DFT results

Y6As2PSe3 (space group C2/m, #12) was studied in DFT-r2SCAN, where its states at the Fermi level equals 0.33 per eV per atom.
Ba2Mg3In4Ga (space group P-4m2) was studied in DFT-r2SCAN, where its states at the Fermi level equals 0.37 per eV per atom.